* 2H-AlN, Si–Be defect pair (Si_Al–Be_Al), charge 0, C1 symmetry, atom: the defect's Si, with 4 N as neighbours: r²SCAN on-site force constant (stiffest axis, with all other atoms held) 34.2 eV/Å², on-site force constant (middle axis, with all other atoms held) 30.0 eV/Å², on-site force constant (softest axis, with all other atoms held) 28.5 eV/Å²
* zinc-blende GaAs [F-43m], B on Ga's site next to Cu on Ga's site, charge -1, Cs symmetry, atom: the defect's B, with 4 As as neighbours: r²SCAN (remark: a nearby empty level may soften the modes too much) on-site force constant (stiffest axis, with all other atoms held) 10.2 eV/Å², on-site force constant (middle axis, with all other atoms held) 8.78 eV/Å², on-site force constant (softest axis, with all other atoms held) 8.56 eV/Å²
* A-type La2O3, Si–N defect pair (Si_La–N_O), charge +3, at a 4-fold site of O, C1 symmetry, atom: the defect's Si, with 3 O and 1 N as neighbours: r²SCAN on-site force constant (stiffest axis, with all other atoms held) 49.0 eV/Å², on-site force constant (middle axis, with all other atoms held) 37.5 eV/Å², on-site force constant (softest axis, with all other atoms held) 33.1 eV/Å²
* diamond-cubic Ge [Fd-3m], interstitial F, at the measured lattice, charge -1, Td symmetry, atom: the defect's F, with 10 Ge as neighbours: r²SCAN (remark: the cell may be too small; may depend on the cell's size and k-points) on-site force constant (stiffest axis, with all other atoms held) 2.69 eV/Å², on-site force constant (middle axis, with all other atoms held) 2.69 eV/Å², on-site force constant (softest axis, with all other atoms held) 2.68 eV/Å²
* wurtzite GaN [#186], In–B defect pair (In_Ga–B_Ga), charge +1, C1 symmetry, atom: the defect's B, with 3 N as neighbours: r²SCAN on-site force constant (stiffest axis, with all other atoms held) 28.5 eV/Å², on-site force constant (middle axis, with all other atoms held) 24.7 eV/Å², on-site force constant (softest axis, with all other atoms held) 14.7 eV/Å²
* zinc-blende TeZn, H–vacancy defect pair (H_i–V_Zn), charge -1, C3v symmetry, atom: the defect's H, with 1 Te as neighbours: r²SCAN on-site force constant (stiffest axis, with all other atoms held) 14.9 eV/Å², on-site force constant (middle axis, with all other atoms held) 0.54 eV/Å², on-site force constant (softest axis, with all other atoms held) 0.53 eV/Å², harmonic zero-point energy with H less that with D 50 meV